First-principles data

aluminum nitride (AlN)
functional: mBJ
average electron effective mass: 0.33 m₀

Mg1 Se2 Zn1 [P3m1]
functional: DFT (LDA)
average electron effective mass: 0.12 m₀

InGaAlSbAs2 [C2]
functional: DFT-PBEsol
remark: doubtful: the gap is so narrow that the bands may be inverted
average electron effective mass: 0.03 m₀

Ge1 S2 Sn1 [Pmc2_1], nanosheet, 3 layers
functional: rev-vdW-DF2
average electron effective mass: 0.64 m₀

Al1 Cu3 In2 O6 [C2/m]
functional: DFT-PBEsol
average electron effective mass: 0.50 m₀

Mo1 O8 V2 [Cm], nanosheet, 2 layers
functional: rVV10
average electron effective mass: 1.06 m₀

CuAg3I4 [P-43m]
functional: DFT-PBEsol
average electron effective mass: 0.15 m₀

Si5 Sn1 [Imm2]
functional: DFT (LDA)
remark: doubtful: the gap is so narrow that the bands may be inverted
average electron effective mass: 0.26 m₀

Al3GaSe4, sheet
functional: AM05
average electron effective mass: 0.49 m₀

Al2 As5 Ga1 In2 [C2]
functional: DFT-PBEsol
average electron effective mass: 0.05 m₀

Hf4 Se10 Zr1 [C2/m]
functional: DFT (LDA)
remark: doubtful: the gap is so narrow that the bands may be inverted
average electron effective mass: 0.42 m₀

Bi1 Ca6 N2 Sb1 [Fm-3m]
functional: optB88-vdW
average electron effective mass: 0.14 m₀

Al4 O8 Si1 [C2/m]
functional: DFT (LDA)
average electron effective mass: 0.40 m₀

Ga2 O6 Sc1 Y1 [R3]
functional: DFT-PBEsol
average electron effective mass: 0.39 m₀

Mo1 O4 W1 [Cm], nanosheet, 1 layer
functional: PBE+D3(BJ)
average electron effective mass: 0.43 m₀

Rb2O6IBr [R3m]
functional: WC
average electron effective mass: 0.50 m₀

ferroelectric lithium niobate [R3c]
functional: DFT-PBEsol
remark: doubtful
average electron effective mass: 1.34 m₀

Cd1 Ge2 O6 Zn1 [R3]
functional: DFT-PBEsol
average electron effective mass: 0.18 m₀

Al5 As1 P3 Sb1 [Pm]
functional: DFT-PBEsol
average electron effective mass: 0.29 m₀

In4 S1 Se2 Te1 [Cm]
functional: PBE+D3(BJ)
average electron effective mass: 0.08 m₀

antimony trisulfide (Sb2S3) [P-3m1], nanosheet, 2 layers
functional: PBE+D3(BJ)
average electron effective mass: 0.16 m₀

Hf1 O8 Si2 Sn1 [Fmm2]
functional: DFT-PBEsol
average electron effective mass: 1.12 m₀

molybdenum sulfide selenide (MoSeS) [C2/m]
functional: PBE+D3(BJ)
remark: doubtful
average electron effective mass: 0.56 m₀

Ca3 O4 Zn1 [P-43m]
functional: DFT (r2SCAN)
average electron effective mass: 0.39 m₀